Calculated properties

At the DFT-r2SCAN level, CaLaNi$_{4}$As$_{4}$ [P4/mmm, tetragonal] shows an elastic constant C$_{33}$ of 107.9 GPa, an elastic constant C$_{44}$ of 48.60 GPa, a VRH Poisson's ratio of 0.308, a longitudinal sound velocity v$_{l}$ (polycrystalline) of 4.696 km s⁻¹, a polycrystalline shear wave velocity of 2.476 km s⁻¹ and a Debye temperature from elastic wave velocities of 321.4 K.